DFT results

We ran r²SCAN with HSE06 band edges on a substitutional lithium impurity at the magnesium site (Li_Mg) in Mg2HfO4 (No. 12) (remark: further charges may be stable) and found that its number of unpaired electrons per defect of charge 0 is 1 and its number of unpaired electrons per defect of charge -1 is 0.00. We ran r²SCAN with HSE06 band edges on Y on Cd's site in CdPdF6 (R-3) (remark: further charges may be stable) and found that its number of unpaired electrons per defect of charge +1 is 0.00 and its number of unpaired electrons per defect of charge 0 is 1. We ran r²SCAN+rVV10 with HSE06 band edges on a missing tellurium atom (v_Te) in CsErCdTe3 (No. 63) (site 8f at 0 0.38 0.54) (remark: further charges may be stable) and found that its number of unpaired electrons per defect of charge +2 is 0.00, its number of unpaired electrons per defect of charge +1 is 1 and its number of unpaired electrons per defect of charge 0 is 0.00. When a missing oxygen atom (v_O) in BaTeO3 (No. 11) (site 2e at 0.85 0.25 0.89) is calculated with r²SCAN with HSE06 band edges, the number of unpaired electrons per defect of charge +2 is 0.00, the number of unpaired electrons per defect of charge 0 is 0.00 and the number of unpaired electrons per defect of charge -1 is 1. We ran r²SCAN with HSE06 band edges on a substitutional aluminum impurity at the hafnium site (Al_Hf) in HfSiO4 (No. 141) and found that its number of unpaired electrons per defect of charge +1 is 0.00, its number of unpaired electrons per defect of charge 0 is 1 and its number of unpaired electrons per defect of charge -1 is 0.00. We ran r²SCAN with HSE06 band edges on a missing titanium atom (v_Ti) in Rb2Cu2TiS4 (No. 132) (remark: further charges may be stable) and found that its number of unpaired electrons per defect of charge +1 is 1, its number of unpaired electrons per defect of charge 0 is 4, its number of unpaired electrons per defect of charge -1 is 3, its number of unpaired electrons per defect of charge -2 is 2 and its number of unpaired electrons per defect of charge -3 is 1. When Al on Ti's site in RbTiO(PO4) (Pna21) (site 4a at 0.25 0.76 0.82) is calculated with r²SCAN with HSE06 band edges, the number of unpaired electrons per defect of charge +1 is 0.00, the number of unpaired electrons per defect of charge 0 is 1 and the number of unpaired electrons per defect of charge -1 is 0.00. When a tellurium-on-cadmium antisite (Te_Cd) in ordered Hg0.5Cd0.5Te (No. 156) is calculated with r²SCAN+rVV10 with HSE06 band edges (remark: further charges may be stable), the number of unpaired electrons per defect of charge +1 is 1 and the number of unpaired electrons per defect of charge 0 is 0.00. We ran r²SCAN+rVV10 with HSE06 band edges on a substitutional phosphorus impurity at the silicon site (P_Si) in SiSe2 (No. 140) and found that its number of unpaired electrons per defect of charge +1 is 0.00, its number of unpaired electrons per defect of charge 0 is 1 and its number of unpaired electrons per defect of charge -1 is 0.00. When a substitutional silicon impurity at the vanadium site (Si_V) in BaAg2MgV2O8 (No. 147) is calculated with r²SCAN with HSE06 band edges (remark: further charges may be stable), the number of unpaired electrons per defect of charge 0 is 1 and the number of unpaired electrons per defect of charge -1 is 0.00. We ran r²SCAN with HSE06 band edges on Al on Sn's site in In4Sn3O12 (P1) (site 1a at 0.4 0.69 0.86) and found that its number of unpaired electrons per defect of charge +3 is 0.00, its number of unpaired electrons per defect of charge +2 is 1, its number of unpaired electrons per defect of charge +1 is 0.00, its number of unpaired electrons per defect of charge 0 is 1 and its number of unpaired electrons per defect of charge -1 is 0.00. When a substitutional carbon impurity at the oxygen site (C_O) in Te2O3F2 (No. 2) (site 2i at 0.01 0.87 0.7) is calculated with r²SCAN+rVV10 with HSE06 band edges (remark: further charges may be stable), the number of unpaired electrons per defect of charge +4 is 0.00, the number of unpaired electrons per defect of charge +3 is 1, the number of unpaired electrons per defect of charge +2 is 0.00 and the number of unpaired electrons per defect of charge -2 is 0.00.